- AgCl4In in I-4, at 6 GPa: hybrid DFT (HSE06) (remark: doubtful: it relaxed to a cell whose proportions differ from the given one's by over 8%) calculated smallest direct gap 3.682 eV
- TiVNi6 in Cmmm: SOGGA density of states within about 0.2 eV of the Fermi level 0.716 states/eV per atom
- CdCu4Li5 in Cmmm: HISS calculated band gap 0.00 eV
- AlAs2B2P in Imm2, +3.6% uniaxial strain along [010], other dimensions held: DFT (r2SCAN) calculated band gap 0.88 eV
- BeCdSeTe in Pmm2, +1.5% biaxial strain in the (100) plane, other dimensions held: hybrid DFT (HSE06) calculated band gap 1.65 eV
- PtNiSi in P3m1: DFT (PBEsol) elastic constant C33 186.2 GPa, elastic constant C44 61.54 GPa, Drude plasma energy (mean over directions) 5.332 eV, Drude plasma energy (in the basal plane) 5.429 eV, Drude plasma energy (along c) 5.134 eV, resistivity times mean free path, ρλ (mean over directions) 11.12 10⁻¹⁶ Ω m²
- Ge5Ir6Pb in R32: DFT (PBEsol) volume 16.2 Å³/atom
- CaCu2Ag2 in I4/mmm: HSEsol+SOC density of states within about 0.2 eV of the Fermi level 0.325 states/eV per atom